Calculated properties

SiO2(101) (α-cristobalite, single SiOH: 4.9 nm⁻²), C atom (in C5H12CuNO; bonded to 3 H and N; 1.3 Å above the adsorbate-free surface's top heavy atom) of the adsorbed product of the step O-H* + Cu(dmap)2 → O-Cu(dmap)* + Hdmap (dmap = 1-dimethylamino-2-propoxo), 0.61 nm⁻² coverage
functional: r2SCAN ΔSCF on r2SCAN+rVV10 geometries
remark: not checked against measurements; the product may have lower forms
C 1s core-level shift with respect to C bound to 4 H atoms in gaseous CH4: 0.89 eV
ΔBE_initial(C 1s) vs. C bonded to 4 H in CH4(g): 2.37 eV
screening term in ΔEB(C 1s) relative to C bound to 4 H in CH4(g): -1.48 eV

bare m-HfO2(-111) surface, C atom (bonded to 3 H and N; one of 2 alike) of intact adsorbed HNMe2, 0.76 nm⁻² coverage
functional: r2SCAN ΔSCF on r2SCAN+rVV10 geometries
remark: not checked against measurements
C 1s binding-energy shift relative to gas-phase HNMe2 (C bonded to 3 H and N): -0.08 eV
initial-state part of the C 1s shift (relative to C bonded to 3 H and N in gaseous HNMe2): 1.18 eV
final-state (screening) part of the C 1s shift (relative to C bonded to 3 H and N in gaseous HNMe2): -1.26 eV